Calculated properties

Formula, Symmetry, Case, Theory, Remark, Result, experiment
CdNi2Si2, "I4/mmm, #139", -, TM, -, energy of formation -0.22 eV per atom, -
Sr2Ag2SiGe, "P4mm, #99", -, DFT (PBEsol), doubtful, "Drude plasma energy (mean over directions) 3.612 eV; Drude plasma energy (in the basal plane) 4.197 eV; resistivity times mean free path, ρλ (mean over directions) 18.02 10⁻¹⁶ Ω m²; resistivity times mean free path, ρλ (in the basal plane) 13.36 10⁻¹⁶ Ω m²; resistivity times mean free path, ρλ (along c) 59.58 10⁻¹⁶ Ω m²", -
TiAs (titanium arsenide), "P6_3/mmc, #194", pressure: 2.5 GPa, DFT-LDA, -, density of states within about 0.2 eV of the Fermi level 0.397 states/eV per atom, -
Ti2AlN, P63/mmc, "+2% uniaxial strain along [1-100], other dimensions held", HSE06 hybrid DFT, -, calculated band gap 0.00 eV, "unstrained Ti2AlN (MAX phase, P63/mmc): band gap = 0 eV (a metal, no gap)"
BaCuO2 (barium cuprate), "Cmcm, #63", -, mBEEF, doubtful: it includes the strain energy of another functional's geometry, energy of formation -1.89 eV per atom, -
Y2C3N6, "C2/m, #12", "biaxial ε_∥ = -3%, (001) plane", PET-OMAD-S (machine-learned potential), -, volume 11.9 Å³ per atom, -
MgLu3C, "Pm-3m, #221", -, r2SCAN meta-GGA, -, bulk modulus 80 GPa, -
Rb2ZnSnTe4, "I-42m, #121", using the Rb2ZnGeTe4 cell parameters, PBE0, -, lowest optical phonon at the zone centre (negative if imaginary) 46.79 cm⁻¹, -
ordered Sn0.875Ge0.125, "I-42m, #121", -, r2SCAN meta-GGA, -, density of states within about 0.4 eV of the Fermi level 0.464 states/eV per atom; highest zone-centre vibration of the computed cell 153.5 cm⁻¹; energy of mixing from Sn and Ge in the I41/amd structure 12.35 meV/atom, -
GaBP2, "R3m, #160", -1.5% axial strain in the [1-100] direction, PET-MAD-S 1.6+D3(BJ) (machine-learned potential), -, "energy relative to the unstrained cell 2.159 meV/atom; uniaxial stress, positive in tension -2.991 GPa", -
orthorhombic copper germanium selenide, -, -, HSE06 hybrid DFT, -, energy of formation -0.35 eV per atom, "formation enthalpy = -174.5 kJ/mol (298 K, EMF)"
Li2Ga, Cmcm, "+2% uniaxial strain along [010], other dimensions held", PET-MAD-S 1.6 (machine-learned potential), -, lowest optical phonon at the zone centre (negative if imaginary) 79.12 cm⁻¹, -
YCuGa5, "P4/mmm, #123", -, HSEsol, -, calculated band gap 0.00 eV, -
SrAg2Al3, "P6/mmm, #191", using the SrPd2Al3 cell parameters, HSE06 hybrid DFT, -, lowest optical phonon at the zone centre (negative if imaginary) 111.5 cm⁻¹, -
BeHgZnS3, "Imm2, #44", "(100) plane strained biaxially by +1.5%, remaining dimensions unchanged", DFT (PBEsol), -, lowest optical phonon at the zone centre (negative if imaginary) 39.47 cm⁻¹, -
CrAg3S4, P-43m, -, r2SCAN meta-GGA, -, lowest optical phonon at the zone centre (negative if imaginary) 31.57 cm⁻¹, -
RbTlHfF6, "P312, #149", -, vdW-DF3-opt2, -, elastic Debye temperature 142.6 K, -
K3Rh3TeSe5, "Cm, #8", -, DFT (PBEsol), -, shear modulus (Hill average) 28.62 GPa; Young's modulus (Hill average) 73.01 GPa; highest zone-centre vibration of the computed cell 232.5 cm⁻¹; energy of mixing from KRhSe2 and KRhTe2 in the R-3m structure 11.33 meV/atom; Poisson's ratio (Hill average) 0.276; longitudinal speed of sound in a polycrystal 4.032 km/s, -
InGaAl3N5, "Imm2, #44", -, PET-OMat-S (machine-learned potential), -, shear modulus (Hill average) 99.35 GPa; Young's modulus (Hill average) 249.4 GPa; Poisson's ratio (Hill average) 0.255; Vickers hardness (empirical estimate) 15.00 GPa; longitudinal speed of sound in a polycrystal 8.009 km/s; transverse speed of sound in a polycrystal 4.592 km/s, -
CoNi5, "P-6m2, #187", -, OFR2, -, density of states within about 0.2 eV of the Fermi level 1.479 states/eV per atom; spin polarisation near the Fermi level -78.60 %; largest spin moment on one atom 1.758 μB, -
SrHfV2O8, "C2/m, #12", +0.75% axial strain in the [001] direction, r2SCAN0, -, calculated band gap 5.63 eV, -
V2MoMn, "F-43m, #216", -, DFT (PBEsol), -, volume 12.7 Å³ per atom, -
InGa4P2As3, R3m, -2.4% biaxial strain in the (0001) plane, HSE06 hybrid DFT, -, volume 22.1 Å³ per atom, -
L12 FePd3, -, "biaxial ε_∥ = +1.5%, (110) plane", SevenNet-l3i5 (machine-learned potential), -, lowest optical phonon at the zone centre (negative if imaginary) 102.8 cm⁻¹, -
Ga3GeCN3, Pm, at 3 GPa, r2SCAN+D3(BJ)-ATM, -, lowest optical phonon at the zone centre (negative if imaginary) 142.5 cm⁻¹; mean electronic relative permittivity 5.827; long-wavelength refractive index (mean over directions) 2.414, -
Y8Si5C, "I-4, #82", -, r2SCAN+D3(BJ), -, density of states within about 0.4 eV of the Fermi level 0.339 states/eV per atom, -
Ba5In, P4/mmm, -1.2% biaxial strain in the (100) plane, MACE-MPA-0 (machine-learned potential), -, volume 54.0 Å³ per atom, -
Hf2N (dihafnium nitride), "Pnnm, #58", -, rev-vdW-DF2, -, density of states within about 0.2 eV of the Fermi level 0.403 states/eV per atom, -
WCo3Al2, "P4/mmm, #123", "biaxial ε_∥ = -1.5%, (001) plane", r2SCAN meta-GGA, without LO-TO splitting, top optical phonon 408 cm⁻¹, -
Hf4Al2CN, "P-3m1, #164", -, r2SCAN meta-GGA, -, calculated band gap 0.00 eV, -
In2Ga4P3Sb3, "P3m1, #156", -, DFT (PBEsol), without LO-TO splitting, top optical phonon 348 cm⁻¹, -
In6P3AsSb2, "P3m1, #156", -0.5% axial strain in the [1-100] direction, HISS, -, volume 28.4 Å³ per atom, -